First-principles data

## Rb4SnSbI3 (space group P3m1)
HSE06 results
computed minimum direct band gap: 0.66 eV